Simulation summary

[r²SCAN] Ru2CoSc3 in P4/mmm: log moment slope with log volume = 2.09, hydrostatic bulk modulus = 129 GPa
[r2SCAN+rVV10] Bi2SbSe4 in C2/m: interband ε2 (3 eV) = 20, interband ε2 (5 eV) = 7.5
[r²SCAN] VPaPbO5 in C2/c: electron density of states mass = 2.1 m_e, effective density of conduction states at 300 K = 7.7e+19 per cm³, distance to the next conduction band of its spin = 0.33 eV, distance to the conduction bottom of the other spin = 0.08 eV, hole mass = 3.7 m_e, hole density of states mass = 2.6 m_e
[r²SCAN] AlCa5 in Cmmm: colour CIELAB (L*) = 85, colour CIELAB (a*) = -4, colour CIELAB (b*) = 11, colour CIELAB (C*) = 12